formula; system; method; remark; result
Al2O3(0001) (α phase, bare surface); "etch step *OH + *OH → *O + H2O(g) (H2O forming from OH and a neighbouring OH; once the site has reacted with 2 HCl), periodic surface cell, 1.37 nm² in area"; transition-state theory on rev-vdW-DF2//r2SCAN+rVV10; "not checked against measurements; the initial surface may have a lower form; the products lie above the transition state"; "lg(k/s⁻¹) for passage over the barrier at 25 °C -9.7; lg(k/s⁻¹) for passage over the barrier at 250 °C 0.4; lg(k/s⁻¹) for passage over the barrier at 600 °C 5.7"
2×1-reconstructed Si(001), otherwise H-terminated; "reaction SiH2Cl2(g) → SiHCl2* + H* (dissociative adsorption; SiHCl2 goes to the Ge atom and H to the Si atom) at the two atoms of one dimer (bare Si and bare Ge), slab model with a 2.36 nm² lateral cell"; transition-state theory on ωB97M-V//r2SCAN+rVV10; r2SCAN+rVV10 missed its lab check on barriers; "log k (base 10, s⁻¹) referenced to the adsorbed state, T = 800 °C 10.8; log k (base 10, s⁻¹) referenced to the adsorbed state, T = 1000 °C 11.0"
H-covered In0.5Ga0.5P(001)-2×2; "reaction Mg(C5H5)2(g) + H* → MgC5H5* + C5H6(g) (exchange with a surface group; the molecule's C atom bonds to the surface group's H atom, and the rest of the molecule stays on the surface) at a surface P atom, one H on each dimer, 1.28 nm² cell"; transition-state theory on r2SCAN+rVV10; "not checked against measurements; one random arrangement of the alloy; the products lie above the transition state"; "log k (base 10, s⁻¹) referenced to the adsorbed state, T = 400 °C 7.9; log k (base 10, s⁻¹) referenced to the adsorbed state, T = 550 °C 8.8; log k (base 10, s⁻¹) referenced to the adsorbed state, T = 700 °C 9.5"
hydroxylated (-111) surface of monoclinic HfO2, bearing 2.3 terminal and 2.3 bridging OH groups per square nanometre; "reaction O-Hf(NEtMe)3* + O3 → O-Hf(NEtMe)2(NMeCHMe-OOOH)* (oxidant's insertion; following O-H* + Hf(NEtMe)4 → O-Hf(NEtMe)3* + HNEtMe; the grafted Hf is bonded to two O of the surface), slab model with a 1.31 nm² lateral cell"; transition-state theory on HSE06-D3(BJ)//r2SCAN+rVV10; "not checked against measurements; a barrierless path may exist; a higher saddle may lie on the way; a lower path may exist; a spin crossing wasn't calculated; one determinant describes ozone poorly"; "log k (base 10, s⁻¹) relative to an intermediate as the starting state, T = 100 °C 1.1; log k (base 10, s⁻¹) relative to an intermediate as the starting state, T = 200 °C 3.4; log k (base 10, s⁻¹) relative to an intermediate as the starting state, T = 300 °C 5.0; log k (base 10, s⁻¹) relative to an intermediate as the starting state, T = 400 °C 6.1"
Cl/Si(110); reaction SiH2(g) + Cl* → SiH2Cl* (insertion in a surface bond) at a surface Si atom, slab model with a 1.25 nm² lateral cell; transition-state theory on HSE06-D3(BJ)//r2SCAN+rVV10 with a CCSD(T) cluster correction; "not checked against measurements; includes the strain of a crowded layer"; "log k (base 10, s⁻¹) referenced to the adsorbed state, T = 400 °C 7.7; log k (base 10, s⁻¹) referenced to the adsorbed state, T = 600 °C 8.6"
(10-10) surface of β-Si3N4 terminated by NH2 (4.5 nm⁻²) and NH (4.5 nm⁻²); etch step (*N)3Si(NH2) + HF(g) + NH3(g) → (*N)3SiF + NH3(g) + NH3(g) (HF replacing NH2, with NH3 as the proton's relay), simulation box with 1.32 nm² in-plane area; transition-state theory on r2SCAN+rVV10; this method missed its lab check on barriers; "log10 of the rate constant of crossing the barrier in s⁻¹ (from an intermediate, 25 °C) 0.2; log10 of the rate constant of crossing the barrier in s⁻¹ (from an intermediate, 250 °C) 6.2; log10 of the rate constant of crossing the barrier in s⁻¹ (from an intermediate, 600 °C) 9.5"
α-cristobalite SiO2(101) with 4.9 single Si-OH groups per nm²; "reaction O-Zr(NMe2)3* + H → O-Zr(NMe2)2* + HNMe2 (ligand's removal by a hydrogen atom; following O-H* + Zr(NMe2)4 → O-Zr(NMe2)3* + HNMe2; the grafted Zr is bonded to one O and one OH of the surface), slab model with a 1.63 nm² lateral cell"; transition-state theory on HSE06-D3(BJ)//r2SCAN+rVV10; "not checked against measurements; a lower path may exist; an electron probably moves on adsorption; the surface has already gained unpaired spins"; "log k (base 10, s⁻¹) referenced to the adsorbed state, T = 100 °C 10.2; log k (base 10, s⁻¹) referenced to the adsorbed state, T = 200 °C 10.7; log k (base 10, s⁻¹) referenced to the adsorbed state, T = 300 °C 11.1; log k (base 10, s⁻¹) referenced to the adsorbed state, T = 400 °C 11.3"
otherwise H-capped Si(001)-(2×1) slab in which one C replaces the other atom of the first atom's dimer; reaction Cl* + H* → HCl(g) (recombinative desorption) at neighbouring atoms of two dimers in one row (Si-Cl and Si-H), slab model with a 2.36 nm² lateral cell; transition-state theory on rev-vdW-DF2//r2SCAN+rVV10; "r2SCAN+rVV10 missed its lab check on barriers; a state with two lone dangling bonds may have a lower, spin-polarized form; the saddle may be that of another motion"; "log10[k(400 °C)/s⁻¹] -7.0; log10[k(600 °C)/s⁻¹] -1.9; log10[k(800 °C)/s⁻¹] 1.3; log10[k(1000 °C)/s⁻¹] 3.4"
clean Si(001)-2×1 terminated by a monolayer of Ge; reaction P (adatom) + Ge (top layer) → P (top layer) + Ge (adatom) (an adatom's exchange into the top layer), slab model with a 2.36 nm² lateral cell; transition-state theory on r2SCAN+rVV10; not checked against measurements; "log10[k(400 °C)/s⁻¹] 7.1; log10[k(600 °C)/s⁻¹] 8.4; log10[k(800 °C)/s⁻¹] 9.2; log10[k(1000 °C)/s⁻¹] 9.8"
H-covered GaN(0001); reaction H* + H* → H2(g) (recombinative desorption) at two neighbouring top atoms (In-H and Ga-H), H on three top atoms in four, 1.05 nm² cell; transition-state theory on RPBE//r2SCAN+rVV10; "r2SCAN+rVV10 missed its lab check on barriers; the products lie above the transition state"; "log10[k(700 °C)/s⁻¹] 6.5; log10[k(900 °C)/s⁻¹] 7.6; log10[k(1100 °C)/s⁻¹] 8.4"
clean AlN (11-20); reaction Si (adatom) + Al (top layer) → Si (top layer) + Al (adatom) (an adatom's exchange into the top layer), slab model with a 1.07 nm² lateral cell; transition-state theory on HSE06-D3(BJ)//r2SCAN+rVV10; "not checked against measurements; its electronic state is in doubt"; "log10[k(1100 °C)/s⁻¹] 7.1; log10[k(1350 °C)/s⁻¹] 8.1; log10[k(1600 °C)/s⁻¹] 8.8"
Ge(001) 2×1 surface without co-adsorbates; "reaction BH* → B* + H* (decomposition of an adsorbed fragment; the group's H moves to a surface Ge atom that is bonded to its site) bridging neighbouring atoms of two dimers in one row (Ge and Ge), slab model with a 2.56 nm² lateral cell"; transition-state theory on RPBE//r2SCAN+rVV10; "r2SCAN+rVV10 missed its lab check on barriers; a higher saddle may lie on the way; other bonds change too; the surface rearranged as it relaxed"; "log10[k(300 °C)/s⁻¹] -2.5; log10[k(400 °C)/s⁻¹] -0.2; log10[k(500 °C)/s⁻¹] 1.6"